DFT results

rhombohedral Sc4YMgSe8 (space group R3m), point defect Cl_Se (next to 1 Mg and 3 Sc), 1 out of 16 by GGA-PBEsol → substitution energy E_sub 0.16 eV